Calculated properties

Hg2PI (space group R3m), sheet, 1 layer / PBE+D3(BJ) / cleavage energy: 0.3 J/m2
bcc indium, zinc at a substitutional site, 1 of 32 replaced / BLYP (remark: doubtful) / density of states within about 0.4 eV of the Fermi level: 0.521 states/eV per atom